First-principles data

Formula	Space group	Case	Method	Transition level above valence band (-1/-2) [eV]	Transition level below conduction band (-1/-2) [eV]
BeCdSe2	Pna2_1, no. 33	Se-on-Cd antisite (Se_Cd)	r2SCAN with HSE06 band edges	1.84	0.98